| formula | symmetry | case | functional | result |
|---|---|---|---|---|
| B₂NP | P3m1 | under uniaxial strain of +1.6% in the [11̄00] direction | GFN1-xTB (tight binding) | strain-induced change in total energy 2.759 meV/atom; σ (uniaxial, tension positive) 5.955 GPa |
| cubic aluminium antimonide | - | biaxial ε_∥ = +1%, (001) plane | PBE+SOC | strain-induced change in total energy 1.440 meV/atom; average in-plane stress (tensile positive) 0.761 GPa |
| boron nitride (BN) | F4̄3m | +2% biaxial (001) strain at constant perpendicular cell length | SevenNet-l3i5 (machine-learned potential) | strain-induced change in total energy 13.03 meV/atom; average in-plane stress (tensile positive) 16.79 GPa |
| LaAuGe | P63mc | -0.75% biaxial strain in the (0001) plane | DFT (LDA) | strain-induced change in total energy 1.263 meV/atom; average in-plane stress (tensile positive) -1.272 GPa |
| ordered Mg₀.₅Zn₀.₅O | P3m1 | under uniaxial strain of +4.5% in the [0001] direction | DFT-PBEsol | strain-induced change in total energy 9.146 meV/atom; σ (uniaxial, tension positive) 6.103 GPa |
| ordered ZnS₀.₅Se₀.₅ | P4̄m2 | biaxial ε_∥ = -3%, (001) plane | DFT (LDA) | strain-induced change in total energy 11.56 meV/atom; average in-plane stress (tensile positive) -3.071 GPa |
| B1 columbium carbide | - | +3% biaxial (001) strain at constant perpendicular cell length | MACE-MPA-0 (machine-learned potential) | strain-induced change in total energy 46.99 meV/atom; average in-plane stress (tensile positive) 19.97 GPa |
| alpha-titanium | P6₃/mmc | biaxial ε_∥ = +0.8%, (0001) plane | MEAM (force field) | strain-induced change in total energy 1.301 meV/atom; average in-plane stress (tensile positive) 1.457 GPa |
| InAlP2 | P-4m2 | +2.4% biaxial strain in the (100) plane, other dimensions held | PET-OMat-S (machine-learned potential) | strain-induced change in total energy 13.64 meV/atom; average in-plane stress (tensile positive) 3.694 GPa |
| ordered Ga₀.₅Al₀.₅N | P4/mmm | uniaxial ε_[001] = -3%, ε_⊥ = 0 | DFT (LDA) | strain-induced change in total energy 13.77 meV/atom; σ (uniaxial, tension positive) -16.89 GPa |
| zinc-blende InP | F-43m | -1% biaxial strain in the (110) plane | vdW-DF-cx | strain-induced change in total energy 2.073 meV/atom; average in-plane stress (tensile positive) -1.258 GPa |
| antifluorite dirubidium selenide | - | +1.5% biaxial (001) strain at constant perpendicular cell length | DFT (LDA) | strain-induced change in total energy 2.290 meV/atom; average in-plane stress (tensile positive) 0.595 GPa |
| B4 magnesium selenide | - | biaxial ε_∥ = +2%, (0001) plane | PET-OMat-S+D3(BJ) (machine-learned potential) | strain-induced change in total energy 4.712 meV/atom; average in-plane stress (tensile positive) 1.444 GPa |
| carborundum (SiC) | P3m1 | biaxial ε_∥ = -0.75%, (0001) plane | r2SCAN+D4 | strain-induced change in total energy 2.421 meV/atom; average in-plane stress (tensile positive) -4.579 GPa |
| HfNiGe | F4̄3m | biaxial ε_∥ = -2.4%, (001) plane | PET-OMat-S (machine-learned potential) | strain-induced change in total energy 17.90 meV/atom; average in-plane stress (tensile positive) -7.404 GPa |
| HfSiC₂ | P4̄m2 | biaxial ε_∥ = -0.75%, (001) plane | LAK | strain-induced change in total energy 1.473 meV/atom; average in-plane stress (tensile positive) -2.264 GPa |
| KLiTe | P4/nmm | +1% uniaxial strain along [001] | DFT (LDA) | strain-induced change in total energy 0.199 meV/atom; σ (uniaxial, tension positive) 0.257 GPa |
| GaAlAs2 | P3m1 | +3.6% uniaxial strain along [0001] | DFT-PBEsol | strain-induced change in total energy 12.12 meV/atom; σ (uniaxial, tension positive) 4.674 GPa |
| MgZnSSe | P3m1 | biaxial ε_∥ = -1%, (0001) plane | DFT (LDA) | strain-induced change in total energy 1.641 meV/atom; average in-plane stress (tensile positive) -1.175 GPa |
| GaBP2 | P3m1 | +2% biaxial strain in the (0001) plane, other dimensions held | SevenNet-l3i5 (machine-learned potential) | strain-induced change in total energy 7.554 meV/atom; average in-plane stress (tensile positive) 3.580 GPa |
| AlBP₂ | R3m | -1.5% biaxial (112̄0) strain at constant perpendicular cell length | DFT-PBE | strain-induced change in total energy 6.505 meV/atom; average in-plane stress (tensile positive) -4.394 GPa |
| wurtzite aluminium nitride | P6₃mc | biaxial ε_∥ = -2.25%, (0001) plane | PET-MAD-S 1.6+D3(BJ) (machine-learned potential) | strain-induced change in total energy 15.72 meV/atom; average in-plane stress (tensile positive) -11.34 GPa |
| α-gallium mononitride | - | biaxial ε_∥ = -3%, (0001) plane | Tersoff (force field) | strain-induced change in total energy 28.17 meV/atom; average in-plane stress (tensile positive) -13.62 GPa |
| layered LiCoO2 | R-3m | -3% biaxial strain in the (10-10) plane, other dimensions held | WC | strain-induced change in total energy 17.45 meV/atom; average in-plane stress (tensile positive) -12.64 GPa |